Within r2SCAN+U, Br1 Cu1 La1 Nb2 O7 in P4/mmm is found to have an abs(C$_{Q}$) for Cu of 61.4 MHz, a highest Cu NQR frequency of 30.7 MHz, a principal EFG component V$_{zz}$ at the Nb site of -4.39 ×10²¹ V/m², an EFG asymmetry parameter η at the Nb site of 0.01, an abs(C$_{Q}$) for Nb of 33.9 MHz and a highest Nb NQR frequency of 5.66 MHz.
Within r²SCAN, CaMg3Pd in Pnma is found to have a principal EFG component V$_{zz}$ at the Ca site of 1.96 ×10²¹ V/m², an EFG asymmetry parameter η at the Ca site of 0.59, an abs(C$_{Q}$) for Ca of 1.93 MHz, a highest Ca NQR frequency of 0.399 MHz, a principal EFG component V$_{zz}$ at the Pd site of -2.86 ×10²¹ V/m² and an EFG asymmetry parameter η at the Pd site of 0.14.
Al3 Au3 Y1 in P2$_{1}$/m was studied in r²SCAN, where its interband contribution to ε$_{2}$ at 0.5 eV equals 71, its interband contribution to ε$_{2}$ at 0.75 eV equals 49, its interband contribution to ε$_{2}$ at 1 eV equals 44, its interband contribution to ε$_{2}$ at 1.25 eV equals 28, its interband contribution to ε$_{2}$ at 1.5 eV equals 20 and its interband contribution to ε$_{2}$ at 2 eV equals 16.
Au3 Te4 Zr1 in P$\bar{4}$3m was studied in r2SCAN+rVV10, where its volume-normalized absorption cross section of a small nanosphere in water (400–700 nm) equals 9.7 μm²/μm³ and its volume-normalized absorption cross section of a small nanosphere in water (700–1350 nm) equals 5.9 μm²/μm³.